Crystal  Space group  Theory  Computed excess of the least direct gap over the band gap by DD-RSH-CAM [eV]
gallium monoxide  Imm2  DD-RSH-CAM with spin-orbit coupling  0.03
Cu2ZnSiTe3S  P1  DD-RSH-CAM with spin-orbit coupling  0.21